- c-indium oxide, N-Al pair (N_O–Al_In), charge 0, spin 1/2, on the In site with 6 O at a mean 2.18 Å, about C1 symmetry, nucleus: In with 1 N at 2.16 Å and 5 O at 2.16 to 2.24 Å, 2.16 Å from the atom with the most spin: PBEsol on HSE06 geometries quadrupole coupling eQVzz/h of ¹¹⁵In -167 MHz, net spin on the atom (in its Voronoi cell) -0.005 electrons
- monoclinic IGZO (InGaZnO₄) (No. 10), Tc incorporated on the Ga sublattice, Ga and Zn ordered in rows, charge +1, spin 3/2, about Cs symmetry, nucleus: In with 6 O at 2.15 to 2.32 Å, 3.72 Å from the atom with the most spin: r2SCAN on HSE06 geometries quadrupole coupling eQVzz/h of ¹¹⁵In 223 MHz, net spin on the atom (in its Voronoi cell) 0.005 electrons
- m-hafnium oxide, In-F pair (In_Hf–F_O), charge +1, spin 1/2, on the O site with 3 Hf at a mean 2.08 Å, about C1 symmetry, nucleus: In with 6 O at 2.09 to 2.31 Å and 1 F at 2.38 Å, part of the defect, 2.2 Å from the atom with the most spin: PBEsol on HSE06 geometries quadrupole coupling eQVzz/h of ¹¹⁵In 117 MHz, net spin on the atom (in its Voronoi cell) -0.003 electrons
- β-gallium oxide, vacancy-In pair (Va_Ga–In_Ga), charge -1, spin 1, on the Ga site with 4 O at a mean 1.84 Å and the Ga site with 6 O at a mean 2.00 Å, about Cs symmetry, nucleus: In with 6 O at 2.08 to 2.23 Å, part of the defect, 3.51 Å from the atom with the most spin: DD-PBE0 on HSE06 geometries quadrupole coupling eQVzz/h of ¹¹⁵In 135 MHz, net spin on the atom (in its Voronoi cell) 0.000 electrons